Formula; Symmetry; System; Theory; Remark; Result
amorphous Si3N4 with 4.3 NH2 and 4.3 NH per nm²; -; reaction N-H* + MoOF4 → N-MoOF3* + HF, 1.16 nm² cell; r2SCAN+rVV10; "this method missed its lab check on barriers; its edge-sharing tetrahedra may be unusually reactive; one patch of a glass that a learned potential made; the slab has a lower form"; transition-state energy relative to the separated reactants -0.67 eV
amorphous InGaZnO₄ cooled from the melt at 3 K/ps; -; "In atom (with a share of the trapped electrons; neighbours O at 2.11, 2.12, 2.22 and 2.41 Å; nearest metal In at 2.88 Å; 4.34 Å from the defect) at interstitial H (charge -1; as a hydroxyl; nearest metals Ga at 2.5 Å, Zn at 2.5 Å, In at 2.6 Å, In at 2.6 Å and Zn at 3.3 Å)"; r2SCAN; "not checked against measurements; a learned potential made the glass; it may ionize in a larger cell; metals trap two of the electrons, and in HSE06 such forms are almost never as stable as charge +1; without the cell's charged background, about 0.2 eV higher per unit of positive charge; with the core hole its sign may differ"; "initial-state indium 1s core-electron binding energy minus its mean value in the film without defects -0.22 eV; In 1s binding energy shift in the initial-state approximation, relative to the same atom without the defect -0.13 eV"
gas-phase dissociative electron attachment e⁻ + IrCp(CO)(N2) → IrCp(CO)⁻ + N2; -; -; ωB97M-V//ωB97X-D3(BJ); not checked against measurements; reaction threshold energy from thermochemistry at 0 K -0.25 eV
amorphous In-Ga-Zn oxide (In:Ga:Zn = 2:1:3); -; O atom (bonded to 1 In, 1 Ga and 1 Zn at 1.85 to 2.21 Å), defect-free, quenched sample 1; r2SCAN; "such values missed their lab check; a learned potential made the glass"; "oxygen-17 quadrupolar coupling C_Q 4.41 MHz; EFG tensor asymmetry 0.54"
cubic BAs; F-43m; interstitial H, charge -1; r2SCAN; -; "d_NN(H–B) 1.20 Å; bond-stretching force constant k between H and its nearest B neighbor 16.7 eV/Å²; hydrogen–boron separation for the 2nd through 4th closest neighboring boron atoms 2.21 Å; bond-stretching force constant between hydrogen and each of its 2nd to 4th closest boron atoms 0.3 eV/Å²; d_H–As (3 nearest As) 2.33 Å; longitudinal force constant Φ_L(H–As) for the 3 As atoms nearest to H 2.1 eV/Å²"
rock-salt MgO Σ17 (334)[1-10] symmetric tilt grain boundary; -; -; PBEsol; from thin grains and few k-points, so it can be tenths of an eV off; "highest occupied level relative to the bulk valence band maximum 0.48 eV; lowest unoccupied level relative to the bulk CBM -0.78 eV"
ScPdSi; Pnma, No. 62; r2SCAN-relaxed structure, b < a < c; r2SCAN+SOC; -; "resistivity–mean free path product for transport along a, constant-λ approximation 31.8 ×10⁻¹⁶ Ω m²; ρ₀λ product along b (constant mean free path approximation) 9.88 ×10⁻¹⁶ Ω m²; product of bulk resistivity and electron mean free path for current along c, with constant mean free path 32.3 ×10⁻¹⁶ Ω m²; resistivity scaling figure of merit ρλ (constant-λ approximation, from orientation-averaged σ) 18.3 ×10⁻¹⁶ Ω m²"
gaseous Ni(NH2)2; -; name: diamidonickel; ωB97M-V//ωB97X-D3(BJ); the singlet is spin-contaminated, so the true gap may differ much; relative electronic energy of the singlet (triplet = 0) 0.29 eV
α-cristobalite SiO2(101) with 4.9 single silanols per nm²; -; Mg atom (bonded to 7 C, and to O of the surface) of intact adsorbed MgCp2, coverage 0.61 per nm²; r2SCAN on r2SCAN+rVV10 geometries; partly dissociated, with a bond stretched by over 18%; "Bader effective charge of magnesium in the ground state 1.66 e; net Bader charge of the core-ionized magnesium atom, core-hole charge included 2.06 e; extra electrons in the adsorbate's Bader volumes with the core hole relative to the ground state (overestimate of charge transfer) 0.10"
clean (111) surface of iridium; -; "Cl atom (in C2H6ClSi; bonded to Si, and to Ir of the surface) of reacted SiMe2Cl2 (split into C2H6ClSi (on Ir) and Cl (on Ir)), θ = 0.98 nm⁻²"; RPBE ΔSCF on r2SCAN+rVV10 geometries; "its lab check passed, but had no case like this; other products may be lower"; Cl 2p3/2 core-level binding energy relative to E_F (calibrated against one experimental peak) 198.79 eV
YAuAl; Pnma; r2SCAN structure, axes b < a < c; r2SCAN+SOC; -; "ballistic conductance per unit area across the (001) plane 0.277 ×10¹⁵ S/m²; ballistic conductance per unit area across the (100) plane 0.269 ×10¹⁵ S/m²; ballistic conductance per unit area across the (010) plane 0.541 ×10¹⁵ S/m²; ballistic conductance per unit area across the (110) plane 0.475 ×10¹⁵ S/m²; ballistic conductance per unit area across the (101) plane 0.278 ×10¹⁵ S/m²; ballistic conductance per unit area across the (011) plane 0.493 ×10¹⁵ S/m²"
BeO (wurtzite), Zn content 41.7% of cation sites; -; unstressed single-domain crystal, disorder represented by a single Be₂₈Zn₂₀O₄₈ quasirandom cell; r2SCAN+rVV10; not checked against measurements; "second-order elastic constant C11 294 GPa; second-order elastic constant C12 130 GPa; second-order elastic constant C13 117 GPa; second-order elastic constant C33 336 GPa; second-order elastic constant C44 77 GPa"
freestanding (111)-oriented HfO₂ thin film 5 cation layers thick, cut from the ferroelectric orthorhombic Pca2_1 phase; -; c as the polar axis, negative surface decorated with H⁺ and positive surface with OH⁻, 1 of each per 1×2 cell of area 90 Å²; PBEsol on r2SCAN+rVV10 geometries; "not checked against measurements; sensitive to the arrangement of H"; vacuum-level shift on going from the negatively to the positively polarised face -0.83 eV
reaction [Ag(H₂O)₅]⁺ + NH₃ ⇌ [Ag(NH₃)(H₂O)₃]⁺ + 2 H₂O in water; -; -; PBE0-D3(BJ)/SMD//B3LYP-D4 with no outer waters; "the same calculation in ωB97M-V/SMD missed its lab check; the method's mean absolute error on like measurements is 8.8 log units; a structure keeps a stray imaginary mode"; log10 of the complex formation constant at 25 °C 7.9
the gas-phase reaction Bi(nPr)3 → Bi(nPr)2 + nPr; -; -; a collision-limit estimate on r2SCAN-D4//PBE0-D3(BJ); not checked against measurements; "upper-bound log10 k(p→∞) at 200 °C, with k in s⁻¹ 0.7; upper-bound log10 k(p→∞) at 300 °C, with k in s⁻¹ 4.2; upper-bound log10 k(p→∞) at 400 °C, with k in s⁻¹ 6.6"
2H-WS₂:Nb (P63/mmc, [Nb] = 3.7×10²⁰ cm⁻³, 2% of W sites); -; layered bulk, neutral dopants in a periodic supercell, undoped r2SCAN+rVV10 lattice parameters, without SOC; TASK on r2SCAN+rVV10 geometries; the same calculation in HSE06 missed its lab check; "hole optical effective mass 0.693 m_e; bare free-carrier plasmon energy 0.855 eV"